Task: estimate the LDA result for CdSnSeTe (space group Pmm2, No. 25) (remark: without LO-TO splitting).
Answer: highest zone-center phonon 138 cm-1

Task: estimate the PET-OMat-S+D3(BJ) (machine-learned potential) result for CaTiO3 (space group Pm-3m, No. 221) (remark: without LO-TO splitting).
Answer: highest zone-center phonon 584 cm-1

Q: What does PBEsol give for Ca3Al (space group Fm-3m, No. 225) (remark: without LO-TO splitting)?
A: The highest zone-center phonon is 200 cm-1.

Task: estimate the vdW-DF-cx result for HfTiO4 (space group I-4m2) (at 10 GPa) (remark: without LO-TO splitting).
Answer: highest zone-center phonon 730 cm-1

Task: estimate the LDA result for Li2InPb (space group Fm-3m, No. 225) (remark: without LO-TO splitting).
Answer: highest zone-center phonon 297 cm-1

Task: estimate the PBEsol result for ScAlN2 (space group P3m1, No. 156) (under an applied pressure of 10 GPa) (remark: without LO-TO splitting).
Answer: highest zone-center phonon 713 cm-1

Q: What does WC give for ZrN (space group P6_3/mmc, No. 194) (remark: without LO-TO splitting)?
A: The highest zone-center phonon is 641 cm-1.

Task: estimate the PET-OMat-S (machine-learned potential) result for Hf3ScTi4Si8 (space group Pm) (remark: without LO-TO splitting).
Answer: highest zone-center phonon 414 cm-1